- NbV3O10 (P-4m2), electrons: HSE06 with spin–orbit coupling peak relaxation-time-normalized power factor at 300 K 14 ×10¹⁰ W/(m K² s), peak relaxation-time-normalized power factor at 600 K 26 ×10¹⁰ W/(m K² s), peak relaxation-time-normalized power factor at 900 K 35 ×10¹⁰ W/(m K² s)
- triclinic Sr$_4$ZrN$_4$ (P-1), conduction electrons: HSE06 with spin–orbit coupling peak relaxation-time-normalized power factor at 300 K 2.5 ×10¹⁰ W/(m K² s), peak relaxation-time-normalized power factor at 600 K 7.0 ×10¹⁰ W/(m K² s), peak relaxation-time-normalized power factor at 900 K 12 ×10¹⁰ W/(m K² s)
- rhombohedral Zn$_2$Ga$_2$O$_5$ (R3m), valence-band holes: HSE06 with spin–orbit coupling peak relaxation-time-normalized power factor at 300 K 20 ×10¹⁰ W/(m K² s), peak relaxation-time-normalized power factor at 600 K 39 ×10¹⁰ W/(m K² s), peak relaxation-time-normalized power factor at 900 K 52 ×10¹⁰ W/(m K² s)
- orthorhombic TaO(PO$_4$) (Pnma), conduction electrons: r²SCAN with spin–orbit coupling peak relaxation-time-normalized power factor at 300 K 23 ×10¹⁰ W/(m K² s), peak relaxation-time-normalized power factor at 600 K 36 ×10¹⁰ W/(m K² s), peak relaxation-time-normalized power factor at 900 K 41 ×10¹⁰ W/(m K² s)
- orthorhombic HfPtSi (Pnma), conduction electrons: r²SCAN with spin–orbit coupling (remark: The undoped crystal's own electrons and holes change the coefficient by 10 μV/K or more up to 10²⁰ per cm³ at 300 K, up to 10²⁰ at 600 K and up to 10²¹ at 900 K, and the second set's often at heavier doping and lower temperature too. Those values hang on the overlap, and on giving electrons and holes the same relaxation time. HSE06 gives these bands no gap) peak relaxation-time-normalized power factor at 300 K 4.3 ×10¹⁰ W/(m K² s), peak relaxation-time-normalized power factor at 600 K 15 ×10¹⁰ W/(m K² s), peak relaxation-time-normalized power factor at 900 K 25 ×10¹⁰ W/(m K² s)
- orthorhombic K$_2$ZnH$_4$ (Pnma), conduction electrons: r²SCAN with spin–orbit coupling peak relaxation-time-normalized power factor at 300 K 16 ×10¹⁰ W/(m K² s), peak relaxation-time-normalized power factor at 600 K 36 ×10¹⁰ W/(m K² s), peak relaxation-time-normalized power factor at 900 K 54 ×10¹⁰ W/(m K² s)
- Ba2InSbSe5 (Cmc21), electrons: r²SCAN with spin–orbit coupling peak relaxation-time-normalized power factor at 300 K 6.7 ×10¹⁰ W/(m K² s), peak relaxation-time-normalized power factor at 600 K 18 ×10¹⁰ W/(m K² s), peak relaxation-time-normalized power factor at 900 K 28 ×10¹⁰ W/(m K² s)
- tetragonal Rb$_2$KScF$_6$, conduction electrons: HSE06 with spin–orbit coupling (S²σ/τ)_max at T = 300 K subject to abs(S) ≥ 100 μV/K 3.6 ×10¹⁰ W/(m K² s)
- monoclinic CuGaTeSe (Cc), valence-band holes: HSE06 with spin–orbit coupling (S²σ/τ)_max at T = 300 K subject to abs(S) ≥ 100 μV/K 5.6 ×10¹⁰ W/(m K² s), (S²σ/τ)_max at T = 600 K subject to abs(S) ≥ 100 μV/K 21 ×10¹⁰ W/(m K² s)
- tetragonal DyAsO$_4$ (I4$_1$/amd), valence-band holes: r²SCAN with spin–orbit coupling peak relaxation-time-normalized power factor at 300 K 29 ×10¹⁰ W/(m K² s), peak relaxation-time-normalized power factor at 600 K 52 ×10¹⁰ W/(m K² s), peak relaxation-time-normalized power factor at 900 K 60 ×10¹⁰ W/(m K² s)
- triclinic K$_4$PbO$_4$ (P-1), conduction electrons: r²SCAN with spin–orbit coupling peak relaxation-time-normalized power factor at 300 K 3.0 ×10¹⁰ W/(m K² s), peak relaxation-time-normalized power factor at 600 K 8.1 ×10¹⁰ W/(m K² s), peak relaxation-time-normalized power factor at 900 K 14 ×10¹⁰ W/(m K² s)
- hexagonal BN (P6$_3$/mmc), conduction electrons: r²SCAN with spin–orbit coupling peak relaxation-time-normalized power factor at 300 K 18 ×10¹⁰ W/(m K² s), peak relaxation-time-normalized power factor at 600 K 50 ×10¹⁰ W/(m K² s), peak relaxation-time-normalized power factor at 900 K 91 ×10¹⁰ W/(m K² s)
- cubic Mg$_4$P$_6$N$_{12}$Te (I-43m), conduction electrons: HSE06 with spin–orbit coupling peak relaxation-time-normalized power factor at 300 K 7.0 ×10¹⁰ W/(m K² s), peak relaxation-time-normalized power factor at 600 K 24 ×10¹⁰ W/(m K² s), peak relaxation-time-normalized power factor at 900 K 44 ×10¹⁰ W/(m K² s)
- α-Ga4GeO8 (C2/m), electrons: r²SCAN with spin–orbit coupling peak relaxation-time-normalized power factor at 300 K 2.2 ×10¹⁰ W/(m K² s), peak relaxation-time-normalized power factor at 600 K 6.1 ×10¹⁰ W/(m K² s), peak relaxation-time-normalized power factor at 900 K 11 ×10¹⁰ W/(m K² s)
- RbLiCrO4 (P31c), electrons: r²SCAN with spin–orbit coupling (remark: The electrons are so heavy that they may hop rather than move in bands, which the calculation assumes) peak relaxation-time-normalized power factor at 300 K 11 ×10¹⁰ W/(m K² s), peak relaxation-time-normalized power factor at 600 K 10 ×10¹⁰ W/(m K² s), peak relaxation-time-normalized power factor at 900 K 8.4 ×10¹⁰ W/(m K² s)
- monoclinic Ba$_5$SrS$_6$ (C2/m), valence-band holes: r²SCAN with spin–orbit coupling peak relaxation-time-normalized power factor at 300 K 28 ×10¹⁰ W/(m K² s), peak relaxation-time-normalized power factor at 600 K 53 ×10¹⁰ W/(m K² s), peak relaxation-time-normalized power factor at 900 K 65 ×10¹⁰ W/(m K² s)
- bixbyite In$_2$O$_3$, valence-band holes: r²SCAN with spin–orbit coupling (remark: The holes are so heavy that they may hop rather than move in bands, which the calculation assumes) peak relaxation-time-normalized power factor at 300 K 21 ×10¹⁰ W/(m K² s), peak relaxation-time-normalized power factor at 600 K 25 ×10¹⁰ W/(m K² s), peak relaxation-time-normalized power factor at 900 K 24 ×10¹⁰ W/(m K² s)
- Cu2SiS3 (Cmc21), holes: r²SCAN with spin–orbit coupling peak relaxation-time-normalized power factor at 300 K 7.2 ×10¹⁰ W/(m K² s), peak relaxation-time-normalized power factor at 600 K 24 ×10¹⁰ W/(m K² s), peak relaxation-time-normalized power factor at 900 K 41 ×10¹⁰ W/(m K² s)
- Al8SbAs7 (F-43m), holes: HSE06 with spin–orbit coupling peak relaxation-time-normalized power factor at 300 K 6.3 ×10¹⁰ W/(m K² s), peak relaxation-time-normalized power factor at 600 K 22 ×10¹⁰ W/(m K² s), peak relaxation-time-normalized power factor at 900 K 39 ×10¹⁰ W/(m K² s)
- BaMgH4 (Cmcm), electrons: HSE06 with spin–orbit coupling (S²σ/τ)_max at T = 300 K subject to abs(S) ≥ 100 μV/K 8.0 ×10¹⁰ W/(m K² s)
- rhombohedral CsHoS$_2$ (R-3m), valence-band holes: r²SCAN with spin–orbit coupling peak relaxation-time-normalized power factor at 300 K 7.5 ×10¹⁰ W/(m K² s), peak relaxation-time-normalized power factor at 600 K 28 ×10¹⁰ W/(m K² s), peak relaxation-time-normalized power factor at 900 K 50 ×10¹⁰ W/(m K² s)
- tetragonal Ag$_2$TiF$_6$ (P4$_2$/mnm), valence-band holes: r²SCAN with spin–orbit coupling (remark: The holes are so heavy that they may hop rather than move in bands, which the calculation assumes) peak relaxation-time-normalized power factor at 300 K 8.1 ×10¹⁰ W/(m K² s), peak relaxation-time-normalized power factor at 600 K 9.1 ×10¹⁰ W/(m K² s), peak relaxation-time-normalized power factor at 900 K 8.1 ×10¹⁰ W/(m K² s)
- irarsite (IrAsS) (P2$_1$3), conduction electrons: r²SCAN with spin–orbit coupling peak relaxation-time-normalized power factor at 300 K 6.5 ×10¹⁰ W/(m K² s), peak relaxation-time-normalized power factor at 600 K 29 ×10¹⁰ W/(m K² s), peak relaxation-time-normalized power factor at 900 K 53 ×10¹⁰ W/(m K² s)
- LiHgPO4 (P-421m), holes in the valence band: r²SCAN with spin–orbit coupling peak relaxation-time-normalized power factor at 300 K 27 ×10¹⁰ W/(m K² s), peak relaxation-time-normalized power factor at 600 K 54 ×10¹⁰ W/(m K² s), peak relaxation-time-normalized power factor at 900 K 68 ×10¹⁰ W/(m K² s)